Calculated properties

Formula; Space group; Functional; Remark; ΔH_f [eV per atom]
Nb1 Pb1 Sn1; Cc; LAK; doubtful: it includes the strain energy of another functional's geometry; 0.12